Simulation summary

When iron substituting for hafnium in HfSiO4 in No. 141 (total spin moment of 5 μB in the -1 charge state and 4 μB in the -2 charge state) is calculated with HSE06 (remark: such values missed their lab check), the emission linewidth at 0 K for electron capture by the -1 charge state is 0.56 eV and the PL FWHM (0 K, hole capture, initial charge -2) is 0.56 eV.
When the reaction La(dmae)3* → La vacancy + La(dmae)3(g) (dmae = 2-dimethylaminoethoxide) at a top La atom (originally bonded to 8 Cl) on LaCl3(10-10) (1.96 nm² cell) is calculated with ωB97M-V//r2SCAN+rVV10 (remark: not checked against measurements), the energy to desorb the etch product is 5.84 eV.
When the chromium–zinc complex (Cr_i–Zn_Si) in Si (charge 0, spin 2, about Cs symmetry, nucleus: Si with 4 Si at 2.33 to 2.36 Å, 4.88 Å from the atom with the most spin) is calculated with r2SCAN on HSE06 geometries, the integrated spin magnetization in the atom's Voronoi volume is 0.024 electrons.
We ran rev-vdW-DF2 on Mg in place of one N atom 2.4 Å below the N-terminated ε-TaN(10-11) surface (Mg relaxes off the site) (remark: metastable, as the impurity lies over 1 eV lower away from the site) and found that its Δz of Mg from the topmost clean-surface atoms (positive outward) is -1.33 Å, its Δr(Mg) relative to the lattice site is 1.18 Å, its d_min(Mg–N) is 2.07 Å, its d_min(Mg–Ta) is 2.39 Å, its Bader charge of the magnesium atom is 1.45 e and its maximum host-atom displacement is 0.73 Å.